First-principles data

r²SCAN run on AgCdI3 (space group Cc), element: Ag finished: r2SCAN ω_min over optical modes at Γ and cell-doubling modes = 17 cm^-1
vdW-DF3-opt2 run on ScTeCl (space group Pmmn) finished: mean atomic volume = 28.1 Å3/atom